Σ3 (112)[1-10] symmetric tilt CSL boundary in CsCl-type IrAl with Ir substituted by Cl, solute on the Ir site 0.7 Å away from the interface plane, boundary area of 0.88 nm² per solute atom | r2SCAN (remark: not checked against measurements) | E_seg vs. substitutional solute in bulk IrAl (E_seg < 0: segregation favored): -1.30 eV